compound & case & theory & remark & ¹⁷O C_Q [MHz] \\
\hline
glassy InGaZnO$_4$ & O atom (bonded to 1 Ga and 3 Zn at 1.84 to 2.14 Å), defect-free, quenched sample 3 & r2SCAN with semicore states & such values missed their lab check; a learned potential made the glass & -3.90 \\